crystal, case, functional, result
intermediate species formed as Ta(OH)₃Cl₂ and H₂O undergo gas-phase protonolysis to Ta(OH)₄Cl and HCl, "singlet, whose only reacting bonds are the old H-O and the new Ta-O, off the path", ωB97X-D3(BJ), Ta-Cl bond length (bond that breaks during the reaction) 3.52 Å; Mayer bond order of the reaction's scissile Ta–Cl bond 0.15; H-O bond length (bond that breaks during the reaction) 1.05 Å; Mayer bond order of the reaction's scissile H–O bond 0.73; r_Ta–O (bond formed during the reaction) 2.17 Å; Mayer bond order of the Ta–O bond formed in the reaction 0.53
an intermediate of the gas-phase ligand exchange TaHCl4 + BH3 → TaH2Cl3 + BH2Cl, "singlet, with both the old and the new bonds", ωB97X-D3(BJ), Ta-Cl bond length (bond that breaks during the reaction) 2.68 Å; Mayer bond order of the reaction's scissile Ta–Cl bond 0.39; B-H bond length (bond that breaks during the reaction) 1.27 Å; Mayer bond order of the reaction's scissile B–H bond 0.61; r_Ta–H (bond formed during the reaction) 1.99 Å; Mayer bond order of the Ta–H bond formed in the reaction 0.33
bimolecular gas-phase abstraction step SiCl₃ + Ta(CH₃)₃Cl₂ → SiCl₄ + Ta(CH₃)₃Cl, -, ωB97X-D3(BJ), R_Ta–Cl (reacting bond in reactant 1) 2.33 Å; Mayer bond order of the reacting Ta-Cl bond in the first reactant 1.11; net charge on the Ta atom in reactant 1 by Hirshfeld partitioning 0.68 e